{"compound": "oxygen vacancy with added NH near the interface of amorphous Al2O3 on β-Ga2O3(-201)", "system": "β-Ga2O3, d = 1.1 Å from interface 1", "method": "HSE06", "remark": "one site in one model; the passivant doesn't stay bonded at the defect; includes a wider rearrangement of the stack; this method missed its lab check", "ε(+2/0) − E_VBM(β-Ga2O3) [eV]": 1.64}
{"compound": "bare anatase TiO2(101)", "system": "C atom (bonded to H and 2 C; one of 3 alike) of intact adsorbed pyridine, coverage 0.86 per nm²", "method": "PBEsol ΔSCF on r2SCAN+rVV10 geometries", "remark": "not checked against measurements", "C 1s core-level shift relative to C bonded to H and 2 C in gas-phase pyridine, averaged over 3 such atoms [eV]": 0.01}